Q: What does r2SCAN meta-GGA give for orthorhombic intermetallic PtNi5Al6 (Pmmm, orthorhombic)?
A: The near-Fermi-level density of states (DOS, window half-width ≈ 0.4 eV) is 0.414 states/eV per atom.

Task: estimate the HSE06 hybrid DFT result for a (001)-oriented surface of tetragonal lithium calcium arsenide (LiCaAs) (P4/nmm, tetragonal) (13.7 Å film).
Answer: calculated minimum direct energy gap 1.485 eV

Q: What does TPSS give for Cs3RbMg4P4 (I4mm) (remark: doubtful)?
A: The hole effective mass mh* harmonically averaged over directions is 0.834 m_e.

Q: What does r2SCAN+rVV10 give for Y4IrAg3 (P4/mmm)?
A: The average volume per atom is 22.5 A^3/atom.

Q: What does HSE06 hybrid DFT give for the point defect V_Sb^{0} in tetragonal NpSbSe (P4/nmm, tetragonal) (24-atom cell, from the pure elements) (remark: doubtful: it includes the strain energy of another functional's geometry)?
A: The defect formation enthalpy ΔHf is 0.98 eV.

Task: estimate the r2SCAN meta-GGA result for the point defect Mn_Ni in monoclinic calcium nickel tungsten oxide (Ca2NiWO6) (P2_1/c, monoclinic) (1 in 4).
Answer: net spin magnetic moment per cell 11 μ_B and maximum atom-resolved spin moment 4.219 μ_B

Task: estimate the mBEEF result for the (100) surface of CaNi2Ga2 (P4/nmm) (8.2 Å film) (remark: doubtful: it includes the strain energy of another functional's geometry).
Answer: surface energy γ 1.22 J/m²

Q: What does DFT (PBEsol) give for the point defect Ru_Ir in orthorhombic lanthanum iridium oxide (La3IrO7) (Cmcm, orthorhombic) (1 in 4)?
A: The energy of substitution is -0.86 eV.

Task: estimate the HSE06 hybrid DFT result for the (010) surface of NbCoP (Pnma) (7.1 Å film) (remark: doubtful: the gap is so narrow that the bands may be crossed or inverted).
Answer: calculated bandgap 0.08 eV

Q: What does N12 give for the point defect Bi_Te in sulvanite-type Cu3TaTe4 (1 in 16)?
A: The calculated largest Eg near the Fermi energy is 0.908 eV and the calculated energy gap between occupied and unoccupied states is 0.000 eV.

Task: estimate the r2SCAN meta-GGA result for the (110) surface of ZrSnTe4 (Imma) (14.0 Å film).
Answer: surface energy γ 0.20 J/m²

Q: What does DFT (PBEsol) give for rhombohedral manganese germanide (Mn3Ge2) (R-3m, rhombohedral)?
A: The wavenumber of the lowest-lying optical phonon at the Brillouin zone centre (negative if imaginary) is 124.9 cm⁻¹.

Task: estimate the LAK result for a (10-10)-oriented surface of trigonal potassium rhodium selenide (KRhSe2) (P-3m1, trigonal) (6.6 Å film) (remark: doubtful: it includes the strain energy of another functional's geometry).
Answer: surface energy γ 0.51 J/m²

Task: estimate the HSE06 hybrid DFT result for monoclinic Zn2SiF8 (C2/m, monoclinic).
Answer: formation energy -2.81 eV per atom

Task: estimate the vdW-DF-cx result for the (110) surface of Pd2AuSn4 (C2/m) (7.5 Å film) (remark: doubtful: it includes the strain energy of another functional's geometry).
Answer: surface energy γ 0.89 J/m²

Task: estimate the r2SCAN meta-GGA result for the (010) surface of MgAg5Ga6 (C2/m) (8.8 Å film) (remark: doubtful).
Answer: near-Fermi-level density of states (DOS, window half-width ≈ 0.2 eV) 0.328 states/eV per atom